Calculations on half-Heusler HfNiSi with GGA-PBE (remark: doubtful) yield a static dielectric constant of 24.3.
With GGA-PBE, we obtain for otavite (CdCO3) [R-3c] a static dielectric constant of 10.1.
With LDA, we obtain for Ca4P2O [I4/mmm] (+1.5% isotropic strain within the (110) plane) (remark: doubtful) a static dielectric constant of 32.3.
Calculations on InAlN2 [P3m1] (-0.75% uniaxial strain parallel to [0001]) with GGA-PBEsol (remark: doubtful) yield a static dielectric constant of 10.9.
Calculations on ferroelectric CsH2PO4 (-2.4% isotropic strain within the (001) plane) with r²SCAN yield a static dielectric constant of 5.6. In the lab, unstrained CsH2PO4 (P21/m) shows a static permittivity of 6.15 (285 K, at 9.5 GHz).
Calculations on w-BN [P63mc] (+3% biaxial strain in the (0001) plane, other dimensions held) with GGA-PBE yield a static dielectric constant of 7.2. As measured, unstrained BN (phase not stated) has a static permittivity of 7.1 (298 K, from infrared measurement).
Calculations on cristobalite-type BPO4 (-1% uniaxial strain parallel to [110]) with r²SCAN yield a static dielectric constant of 4.8.
Calculations on antifluorite Rb2Te [Fm-3m] with GGA-PBEsol yield a static dielectric constant of 6.0.
Calculations on Ag2PbAsI [P3m1] with GGA-PBEsol (remark: doubtful) yield a static dielectric constant of 34.1.
Calculations on rocksalt ZnO [Fm-3m] with GGA-PBE yield a static dielectric constant of 30.3. In the lab, ZnO (P63mc) shows a static permittivity of 8.5 (300 K).
Calculations on GaBNP [R3m] with PBE+D3(BJ) (remark: doubtful) yield a static dielectric constant of 10.4.
Calculations on fluorite-type SrCl2 with r²SCAN+D3(BJ)-ATM yield a static dielectric constant of 7.1. In experiments on it, the static permittivity is 9.19 (298 K).